DFT results

## hydroxylated β-Ga2O3(010), with 5.8 terminal OH and 5.8 bridging OH per nm², after replacing 11.6 OH per nm² by Br, reaction OH(surface) + 1/2 Br2(g) → Br(surface) + 1/2 O2(g) + 1/2 H2(g), 1.37 nm² cell
rev-vdW-DF2//r²SCAN+rVV10 results
remark: not checked against measurements; a rebuilt layer, which a real surface needn't reach
cumulative average reaction energy up to this coverage, starting from zero: 1.88 eV

## SiI3⁺ + I + 2e⁻ channel in electron ionization of gaseous SiI4
r²SCAN-D4//ωB97X-D3(BJ) results
remark: not checked against measurements
thermodynamic threshold (T = 0 K): 9.96 eV

## initially bare InP(110), after adsorbing 12.2 F per nm², reaction HF(g) → F(surface) + 1/2 H2(g), 1.47 nm² cell
RPBE//r²SCAN+rVV10 results
remark: r2SCAN+rVV10 missed its lab check on metals; a rebuilt layer, which a real surface needn't reach
cumulative average reaction energy up to this coverage, starting from zero: -0.31 eV

## an isolated pair of neutral Cd atoms, lowest electronic state found, spin-unrestricted
scalar-relativistic LDA results
remark: unlike r2SCAN's
number of unpaired electrons (nα − nβ) at r = 0.6 Å: 2
number of unpaired electrons (nα − nβ) at r = 1.5 Å: 0.00

## rutile TiO2 supercell (8 formula units) containing 1 interstitial H plus 1 Al substituting for Ti, lowest-energy ordering identified, epitaxial (110) film strained biaxially by +2%, P1, parent rutile axes with a ≤ b
DFT-LDA results
remark: not checked against measurements; the cell is polar, so this may be a frozen ferroelectric's response; undoped rutile TiO2 comes out much too soft; includes local shifts around the defects
point-charge polarization with formal ionic charges: 16.1 μC/cm2

## cubic (zinc blende) Al0.67Sc0.33N with 8.33% cation substitution by Mg and 8.33% anion substitution by O, stress-free, Al28Sc16Mg4N44O4 SQS supercell, one configuration
DFT-LDA results
remark: not checked against measurements
a-axis length: 4.513 Å

## polar orthorhombic (Pca21) Hf0.5Zr0.5O2 with Sr on 6.25% of the cation sites and compensating vacancies on 3.12% of the O sites, (111) film at 0% biaxial strain, one quasi-random Hf15Zr15Sr2O62 cell, single domain, axis 1 the long one and 3 along the polarization as counted from fluorite
r²SCAN results
remark: not checked against measurements
stiffness coefficient C44: 85 GPa
stiffness coefficient C55: 72 GPa
stiffness coefficient C66: 100 GPa

## pristine Pt(111), C atom (in C3H9Si; bonded to 3 H and Si; one of 3 alike) of reacted SiMe3Cl (split into C3H9Si (on Pt) and Cl (on Pt)), surface coverage 0.94 nm⁻²
RPBE ΔSCF on r²SCAN+rVV10 geometries results
remark: its lab check passed, but had no case like this; other products may be lower
EB(C 1s) (EF = 0, calibrated to one experimental line): 283.01 eV

## reaction Rh(NH2)(OAc)2(g) + e⁻ → Rh(OAc)2⁻(g) + NH2(g)
PBE0-D3(BJ)//ωB97X-D3(BJ) results
remark: not checked against measurements
thermodynamic threshold (T = 0 K): 0.31 eV

## the aqueous cleavage of the Si-H bond of SiH(SiH3)2-H (a cluster model of silicon) by HF2⁻, no further explicit waters, etchant at 1 mol/L, associative path
PBE0-D3(BJ)/SMD//B3LYP-D4 results
remark: this method missed its lab check; with so few waters the separated reactants lie too high, so the etchant seems too reactive
Gibbs energy of activation at 25 °C taken as the largest increase from the reactants or any preceding minimum: 83.4 kJ/mol
log10 of the Eyring rate constant per bond (s⁻¹) at 25 °C and 1 M etchant: -1.8

## reaction RuCp2* → Ru(cyclo[CCHCHCHCH])(Cp)* + H* on Ru(0001) precovered with 3.8 NH per nm², 1.59 nm² surface supercell
RPBE//rev-vdW-DF2 results
remark: the reactant is unbound in this method, so this means little
ETS − EIS, with the adsorbed reactant as initial state: 1.04 eV

## dissociative electron attachment to gas-phase CF3CF=CH2 forming CH2CFCF2⁻ + F, parent molecule: 2,3,3,3-tetrafluoropropene
r²SCAN-D4//ωB97X-D3(BJ) results
remark: not checked against measurements
thermodynamic threshold (T = 0 K): 3.81 eV